DFT results

Ca3Bi2Sb (P63/mcm), Ti substituting for Ca, 16.7% Ti
functional: r2SCAN meta-GGA
remark: doubtful: the k-mesh, or the interpolation on it, may be too coarse
lattice constant a: 8.123 angstrom
lattice constant c: 6.693 angstrom
⟨d⟩ from the doped site to its 6 NNs: 2.943 angstrom
relative variation of the volume per atom: -6.654 %

Ta3Nb2VC6 (P3m1)
functional: r2SCAN meta-GGA
lattice constant a: 3.133 angstrom
lattice constant c: 15.27 angstrom

Pt2Ni2Cu2Al9 (P3m1, no. 156)
functional: r2SCAN meta-GGA
lattice constant a: 4.133 angstrom
lattice constant c: 14.97 angstrom

Mg2YIn3 (C2/m, no. 12), substitutional Zn impurity at the In site (Zn_In) (next to 4 In, 4 Mg and 4 Y), 1 in 18
functional: r2SCAN meta-GGA
lattice constant a: 4.539 angstrom
lattice parameter b: 13.86 angstrom
lattice constant c: 4.460 angstrom
⟨d⟩ from the doped site to its 12 NNs: 3.210 angstrom
relative variation of the volume per atom: -0.828 %

Mn4Al3 (I4/mmm, no. 139)
functional: GGA-PBEsol
lattice constant a: 2.813 angstrom
lattice constant c: 20.72 angstrom
mass per unit volume: 6.091 g/cm3
nearest-neighbor distance averaged over all atoms: 2.419 angstrom
shortest interatomic distance: 2.392 angstrom

CsHSe (R3m, no. 160)
functional: GGA-PBEsol
lattice constant a: 5.608 angstrom
lattice constant c: 10.69 angstrom
mass per unit volume: 3.642 g/cm3
nearest-neighbor distance averaged over all atoms: 2.073 angstrom
shortest interatomic distance: 1.483 angstrom

CoIn8 (P31m, no. 157), substitutional Pb impurity at the In site (Pb_In) (next to 9 In), 1 in 24
functional: r2SCAN meta-GGA
lattice constant a: 7.790 angstrom
lattice constant c: 4.049 angstrom
⟨d⟩ from the doped site to its 9 NNs: 3.235 angstrom
relative variation of the volume per atom: 1.109 %

CdInSbS (R3m, no. 160), substitutional Cu impurity at the Cd site (Cu_Cd), 1 in 7
functional: r2SCAN meta-GGA
lattice constant a: 4.364 angstrom
lattice constant c: 21.47 angstrom
⟨d⟩ from the doped site to its 4 NNs: 2.467 angstrom
relative variation of the volume per atom: -3.117 %

rock-salt HfN (Fm-3m), Co substituting for Hf, 1 in 16
functional: r2SCAN meta-GGA
lattice constant a: 4.497 angstrom
⟨d⟩ from the doped site to its 6 NNs: 2.260 angstrom
relative variation of the volume per atom: -0.932 %

Cu2InGaSe4 (I-42m, no. 121), substitutional Ge impurity at the Ga site (Ge_Ga), 1 in 4
functional: r2SCAN meta-GGA
lattice constant a: 5.740 angstrom
lattice constant c: 11.36 angstrom
⟨d⟩ from the doped site to its 4 NNs: 2.542 angstrom
relative variation of the volume per atom: 1.057 %

Ti2Mn2Ir2GaSi (P-4m2, no. 115), substitutional Al impurity at the Si site (Al_Si), 1 in 4
functional: GGA-PBEsol
lattice constant a: 4.185 angstrom
lattice constant c: 5.928 angstrom
⟨d⟩ from the doped site to its 8 NNs: 2.573 angstrom
relative variation of the volume per atom: 0.688 %

BaCoGa2 (P21/m, no. 11)
functional: r2SCAN meta-GGA
remark: doubtful: the k-mesh, or the interpolation on it, may be too coarse
lattice constant a: 4.094 angstrom

LaMnRuP2 (I-4m2, no. 119)
functional: GGA-PBEsol
lattice constant a: 3.994 angstrom
lattice constant c: 10.13 angstrom
mass per unit volume: 7.337 g/cm3
nearest-neighbor distance averaged over all atoms: 2.452 angstrom
shortest interatomic distance: 2.272 angstrom

LaBiAl2O6 (Imm2, no. 44), substitutional P impurity at the O site (P_O) (site 2 of 3), 4.17% P
functional: r2SCAN meta-GGA
lattice constant a: 5.410 angstrom
lattice parameter b: 7.758 angstrom
lattice constant c: 5.433 angstrom
⟨d⟩ from the doped site to its 2 NNs: 2.253 angstrom
relative variation of the volume per atom: 3.674 %

Cd6S5Se (P1, no. 1)
functional: r2SCAN meta-GGA
lattice constant a: 4.196 angstrom
lattice parameter b: 6.824 angstrom
lattice constant c: 11.10 angstrom

Rb2AuCuTe2, film, in (100) orientation,, about 8 Å thick (on the ordered crystal's own axes)
functional: GGA-PBEsol
lattice constant a: 5.301 angstrom
lattice parameter b: 5.388 angstrom
nearest-neighbor distance averaged over all atoms: 2.870 angstrom
z_max − z_min of the atomic positions: 4.318 angstrom